DFT results

| formula | symmetry | case | theory | remark | E_form [eV per atom] |
|---|---|---|---|---|---|
| trigonal HfRu3Nb2N6 | P3m1 | - | PBEsol | doubtful | -0.42 |
| Li2CuN | P3m1 | - | PBEsol | - | -0.22 |
| rhombohedral SnBiSbTe4 | R3m | - | PBEsol | doubtful: it includes the strain energy of another functional's geometry | -0.25 |
| MgSnO2 | P4mm | - | LDA | - | -2.01 |
| tetragonal ScPb2TaO6 | P4/mmm | relaxed from Pmmm | WC | - | -2.57 |
| monoclinic Al3B5N4As4 | Cm | - | PET-MAD-S 1.6 (machine-learned potential) | - | -0.29 |
| monoclinic Sr3CoSi2O8 | C2/c | - | PBE+U | - | -3.10 |
| trigonal TaSi2C3 | P3m1 | - | r2SCAN | - | -0.17 |
| orthorhombic LiLaPbP2 | Pmmm | - | PBEsol | doubtful: it includes the strain energy of another functional's geometry | -0.75 |
| rhombohedral Co3Pd3Sn2 | R3m | - | LDA | - | -0.11 |
| hexagonal ReVS2Se2 | P-6m2 | - | optB88-vdW | doubtful: it includes the strain energy of another functional's geometry | -0.58 |
| Ca2Cr2O5 | Pbam | - | LDA | not the ground state; doubtful: it includes the strain energy of another functional's geometry | -2.80 |
| orthorhombic Rb5LiS6 | Amm2 | - | PBE | - | -0.86 |
| cubic LiAgGa2 | Fm-3m | - | PBE | - | -0.18 |
| Nb4WSi5 | R-3m | - | rev-vdW-DF2 | doubtful: it includes the strain energy of another functional's geometry | -0.04 |
| ZrSSe | Cm | - | PET-OMat-S (machine-learned potential) | - | -1.45 |